compound  space group  case  functional  theoretical band gap [eV]
WHfO₅  I4mm  -  PBEsol  1.37
InMo₆S₈ Chevrel phase  -  -0.75% biaxial strain in the (0001) plane  PBEsol  0.00